First-principles data

| Formula | Symmetry | Functional | Remark | Theoretical band gap [eV] | lab value |
|---|---|---|---|---|---|
| FNa | P6_3/mmc | hybrid DFT (HSE06) | - | 7.67 | FNa (Fm-3m): band gap = 11.0 eV |
| Al4GaPSb4 | R3m | DFT-PBEsol | doubtful: the gap is so narrow that the bands may be crossed or inverted | 0.14 | - |